r2SCAN meta-GGA predicts that the Mn-Co-Pd compound Mn₂CoPd₉ in P4/mmm has a K0 of 167 GPa.

r2SCAN meta-GGA predicts that LaMg10Zn2 in Fmmm has a K0 of 45 GPa.

r2SCAN meta-GGA gives the Zr-Ti-Mn compound ZrTiMn in Imma a K0 of 86 GPa.

r2SCAN+rVV10 gives RbTbZnTe3 in Cmcm a K0 of 24 GPa.

r2SCAN meta-GGA predicts that the Mg-Ag-Au compound MgAgAu₆ in P6̄m2 has a K0 of 132 GPa.

r2SCAN meta-GGA predicts that Ca2GeP2 in P21/c has a K0 of 52 GPa.

r2SCAN meta-GGA gives Ca₂VPt₇P₃ (calcium vanadium platinum phosphide) in I4̄m2 a K0 of 165 GPa.

r2SCAN meta-GGA predicts that the La-Pd-Sn compound La₂PdSn in Amm2 has a K0 of 60 GPa.